Calculated properties

[DFT (PBEsol)] tetragonal LaRu2GeP(1 0 0) (#107), 4.1 Å slab: work function = 4.12 eV
[WC] orthorhombic CdZnO2 (#36): density of states within about 0.2 eV of the Fermi level = 0.039 states/eV per atom
[DFT (PBEsol)] monoclinic Ga2Al2AsSb3 (#8), neutral antimony vacancy (V_Sb) (site 5 of 6), supercell size: 48 atoms, reference: pure elements (remark: doubtful: it relaxed to a cell whose proportions differ from the given one's by over 8%): formation energy = 2.62 eV
[r²SCAN+D4] monoclinic InSbS (#12), two-dimensional (2D) nanosheet, 2L: electron affinity = 3.65 eV
[PET-MAD-S 1.6 (machine-learned potential)] tetragonal MgRh3In2 (#123): bulk modulus = 133 GPa
[HISS] orthorhombic LaRhIn2(0 0 1) (#63), 11.9 Å slab: theoretical band gap = 0.00 eV
[vdW-DF-cx] rhombohedral chromium trichloride, two-dimensional (2D) nanosheet, 1-layer: hole mass (harmonic mean over directions) = 2.946 m_e, largest spin moment on one atom = 2.955 μB
[PBEsol+DMFT] hexagonal Sr2NiCuSb2 (#187), cobalt atom occupying a nickel lattice site (Co_Ni), on 1 of 4 sublattice sites: largest lasting moment of a d shell in the paramagnet = 1.739 μB, largest instantaneous moment of a d shell = 1.862 μB
[v2-sregTM] Nb4CrN5 (I4/m): density of states within about 0.2 eV of the Fermi level = 0.388 states/eV per atom, spin polarisation near the Fermi level = 20.53 %, largest spin moment on one atom = 2.591 μB
[r2SCAN meta-GGA] hexagonal Ti3AlC2 (titanium aluminum carbide 312) (#194), nickel atom occupying an aluminum lattice site (Ni_Al), on 1 of 8 sublattice sites: lattice constant a = 3.062 Å, lattice constant c = 18.59 Å, mean distance from the doped site to its 12 nearest neighbours = 2.954 Å, change in volume per atom = -0.705 %
[DFT (PBEsol)] Pb2CdSnSe4 (P2/m), neutral Se-on-Cd antisite, 32-atom cell, from the pure elements (remark: doubtful): formation energy = 1.87 eV
[r2SCAN meta-GGA] HfCoGe (Pnma): density of states within about 0.4 eV of the Fermi level = 0.654 states/eV per atom
[DFT (PBEsol)] orthorhombic YCoAl2(0 0 1) (#63), 3.5 Å slab: surface energy = 1.84 J/m2
[DFT (PBEsol)] SrPt2CuSi2, (10-10) film, about 11 Å thick (on the ordered crystal's own axes), with Co for the outermost Pt (remark: doubtful): spin polarisation near the Fermi level = -51.48 %
[AM05] tetragonal MgTaRh2 (#123), hafnium atom occupying a tantalum lattice site (Hf_Ta), on 1 of 8 sublattice sites: density of states within about 0.4 eV of the Fermi level = 0.765 states/eV per atom
[r2SCAN meta-GGA] rhombohedral Zr3O (#167), tungsten atom occupying a zirconium lattice site (W_Zr), 16.7% W doping: lattice constant c = 15.42 Å, mean distance from the doped site to its 2 nearest neighbours = 2.138 Å, change in volume per atom = -5.575 %